Calculated properties

At the HSE06 on r2SCAN geometries level, a Ga atom (with a share of the trapped electrons; neighbours O at 1.81, 1.85 and 1.89 Å; nearest metal Zn at 2.59 Å; 1.56 Å from the defect) at an O vacancy (charge 0; the missing O was bonded to 1 In, 1 Ga and 1 Zn; nearest metals Ga at 1.6 Å, In at 1.8 Å, Zn at 1.9 Å, Zn at 3.1 Å and Zn at 3.1 Å) in amorphous InGaZnO4 of low density (5.53 g/cm³) (remark: such values missed their lab check; a learned potential made the glass; includes a lasting rearrangement of the glass; the sign means little, as η is near 1) shows a ⁷¹Ga quadrupolar coupling constant C_Q of -15.0 MHz and a η (EFG) of 0.88.